orthorhombic Co4RhNiAl6 [Imm2, No. 44] by r²SCAN (remark: doubtful: it includes the strain energy of another functional's geometry) → mixing energy relative to Rh5NiAl6 and Co5NiAl6 in the Immm structure 6.530 meV/atom
orthorhombic Ta3WRu2 (001) [Imma, No. 74], film thickness 13.4 Å by PBEsol → work function φ 4.8 eV
cubic ZrPtPdIn [F-43m, No. 216], indium-site germanium, site fraction 1/8 by r²SCAN → average DOS within approximately ±0.4 eV of the Fermi level 0.514 states/eV per atom
tetragonal Sr2Au4Zn3Ga [P-4m2, No. 115] by r²SCAN → unit-cell parameter a 4.613 angstrom, length of lattice vector c 10.01 angstrom
monoclinic IrInO4 [P2/c, No. 13], neutral missing indium atom, supercell size: 24 atoms by r²SCAN → average nearest-neighbor outward relaxation at the defect site 0.068 angstrom, max. displacement of host atoms 0.186 angstrom
Au3Ag2In [P-6m2], (11-20) surface, 5.9 Å film by PBEsol (remark: doubtful: the cells may differ in a second way, such as a distortion that only some of them made, so their differences needn't come from the stated change) → surface energy per unit area 0.9 J/m^2
Nb3W [R-3m], (0001) surface, 4.6 Å film by r2SCAN+SOC → theoretical bandgap 0.0 eV
rhombohedral KLi2AsBr6 (11-20) [R-3, No. 148], film thickness 10.0 Å by PBEsol+D3 → electron affinity (EA) 4.1 eV
trigonal InSbSSe2 [P3m1, No. 156] by PET-OMat-S+D3(BJ) (machine-learned potential) → frequency of the lowest Γ-point optical mode (negative values denote imaginary frequencies) 36.28 cm⁻¹
Ir2MnTe6, (010)-cut slab, thickness ≈ 8 Å, indices referred to the ordered cell, Ru substituted for the outermost Ir by HSE06 → theoretical bandgap 0.0 eV
tetragonal Ca2AsH (100) [P4/nmm, No. 129], film thickness 4.4 Å by r2SCAN+D3(BJ) → electron affinity (EA) 1.4 eV
orthorhombic MoWRu4Ni4 [Amm2, No. 38] by MACE-MPA-0 (machine-learned potential) → isotropic aggregate VS 2.918 km/s, Debye characteristic temperature from elastic data 411.5 K